Calculated properties

Compound & System & Theory & Remark & (+1/0) charge transition level above the VBM of 4H-SiC [eV] \\
\hline
interstitial H near the interface of nitrided SiO2 on 4H-SiC(11-20) & 5.3 Å into the 4H-SiC from interface 2, bonded to 1 C + 1 Si at charge +1, bonded to 4 Si at charge -1 & HISS & one site in one model; a metastable level in HSE06; the same calculation in HSE06 missed its lab check & 2.83 \\